{"compound": "stannite Cu2HgGeS4", "space_group": "I-42m, tetragonal", "system": "+1.5% [110] uniaxial strain", "method": "r2SCAN", "average lateral strain [%]": -0.487}
{"compound": "tetragonal ordered Ba0.5Sr0.5O10", "space_group": "P422, tetragonal", "system": "+1% [110] uniaxial strain", "method": "PBE+D3(BJ)", "average lateral strain [%]": -0.348}
{"compound": "La2AgCuSi2", "space_group": "P-6m2", "system": "+0.8% uniaxial strain along [0001]", "method": "PBEsol", "average lateral strain [%]": -0.196}
{"compound": "D023 HfAl3", "space_group": "I4/mmm, tetragonal", "system": "-2% [001] uniaxial strain", "method": "PBEsol", "average lateral strain [%]": 0.416}
{"compound": "ScInN2", "space_group": "P4/mmm", "system": "-3% uniaxial strain along [110]", "method": "PBEsol", "average lateral strain [%]": 0.916}
{"compound": "NiO", "space_group": "R-3m", "system": "+1.2% uniaxial strain along [0001]", "method": "PBEsol", "average lateral strain [%]": -0.445}
{"compound": "trigonal ordered Cd0.25Zn0.75O", "space_group": "P3m1, trigonal", "system": "+3% [0001] uniaxial strain", "method": "PBEsol", "average lateral strain [%]": -1.082}
{"compound": "Sr2HfTiO6", "space_group": "P4/mmm", "system": "+1% uniaxial strain along [110]", "method": "PBEsol", "average lateral strain [%]": -0.196}
{"compound": "trigonal LaYS3", "space_group": "P3m1, trigonal", "system": "+2.4% [0001] uniaxial strain", "method": "PBE", "average lateral strain [%]": -0.731}
{"compound": "trigonal MgBrI", "space_group": "P3m1, trigonal", "system": "-0.8% [11-20] uniaxial strain", "method": "PBE+D3(BJ)", "average lateral strain [%]": 0.189}
{"compound": "tetragonal CSi5N8", "space_group": "I-4, tetragonal", "system": "-0.5% [001] uniaxial strain", "method": "PBEsol", "average lateral strain [%]": 0.157}
{"compound": "trigonal CdMn2Te3", "space_group": "P3m1, trigonal", "system": "-1% [0001] uniaxial strain", "method": "PBE", "average lateral strain [%]": 0.356}
{"compound": "trigonal ZrWMo4N6", "space_group": "P3m1, trigonal", "system": "-1.2% [1-100] uniaxial strain", "method": "PBEsol", "average lateral strain [%]": 0.293}
{"compound": "VO2(R)", "system": "+1.2% [001] uniaxial strain", "method": "PBEsol", "average lateral strain [%]": -0.340}
{"compound": "rhombohedral ZnSiO3", "space_group": "R32, rhombohedral", "system": "+1.5% [11-20] uniaxial strain", "method": "PBEsol", "average lateral strain [%]": -0.506}
{"compound": "rhombohedral TiSn3S8", "space_group": "R-3m, rhombohedral", "system": "+2% [11-20] uniaxial strain", "method": "PBEsol", "average lateral strain [%]": -0.480}
{"compound": "YGaN2", "space_group": "P-4m2", "system": "+1.5% uniaxial strain along [001]", "method": "PBE", "average lateral strain [%]": -0.584}
{"compound": "rhombohedral ordered Sn0.5Ge0.2Si0.3", "space_group": "R3m, rhombohedral", "system": "+1.5% [0001] uniaxial strain", "method": "PBE", "average lateral strain [%]": -0.323}
{"compound": "trigonal IrTe2", "space_group": "P-3m1, trigonal", "system": "+0.75% [11-20] uniaxial strain", "method": "PBE+D3(BJ)", "average lateral strain [%]": -0.286}
{"compound": "tetragonal BaSrTi2O6", "space_group": "P4/mmm, tetragonal", "system": "+1% [001] uniaxial strain", "method": "PBE", "average lateral strain [%]": -0.247}
{"compound": "tetragonal WGe2", "space_group": "I4/mmm, tetragonal", "system": "+0.75% [001] uniaxial strain", "method": "PBEsol", "average lateral strain [%]": -0.150}
{"compound": "tetragonal GeScSbSe2Te2", "space_group": "I-4m2, tetragonal", "system": "-2.4% [001] uniaxial strain", "method": "r2SCAN", "average lateral strain [%]": 0.207}
{"compound": "CoAg2Al", "space_group": "P3m1", "system": "+0.75% uniaxial strain along [11-20]", "method": "PBEsol", "average lateral strain [%]": -0.257}
{"compound": "trigonal SrCd2As2", "space_group": "P-3m1, trigonal", "system": "+3% [1-100] uniaxial strain", "method": "PBEsol", "average lateral strain [%]": -0.732}
{"compound": "rhombohedral K2LiOs2O6", "space_group": "R-3, rhombohedral", "system": "-0.8% [0001] uniaxial strain", "method": "PBE", "average lateral strain [%]": 0.105}
{"compound": "CrTi4NbN6", "space_group": "P-3m1", "system": "+1% uniaxial strain along [0001]", "method": "PBEsol", "average lateral strain [%]": -0.275}
{"compound": "tetragonal Li2CrF6", "space_group": "P42/mnm, tetragonal", "system": "+1% [001] uniaxial strain", "method": "PBEsol", "average lateral strain [%]": -0.207}
{"compound": "rhombohedral B6P", "space_group": "R-3m, rhombohedral", "system": "-0.5% [0001] uniaxial strain", "method": "PBE", "average lateral strain [%]": 0.065}
{"compound": "rhombohedral GaAlAsSb", "space_group": "R3m, rhombohedral", "system": "+0.5% [0001] uniaxial strain", "method": "PBEsol", "average lateral strain [%]": -0.103}
{"compound": "ScInAlN3", "space_group": "P3m1", "system": "+1.5% uniaxial strain along [11-20]", "method": "r2SCAN", "average lateral strain [%]": -0.350}
{"compound": "YScN2", "space_group": "P4/mmm", "system": "+0.8% uniaxial strain along [110]", "method": "PBE", "average lateral strain [%]": -0.165}
{"compound": "trigonal Si2CGe", "space_group": "P3m1, trigonal", "system": "+1.6% [11-20] uniaxial strain", "method": "PBEsol", "average lateral strain [%]": -0.529}